DFT results

| Crystal | Symmetry | Case | Theory | Volume [Å³/atom] |
|---|---|---|---|---|
| iridium platinum palladium silicide Ir2PtPdSi4 | Pm | -3.6% biaxial strain parallel to (001) | PET-MAD-S 1.6 (machine-learned potential) | 13.9 |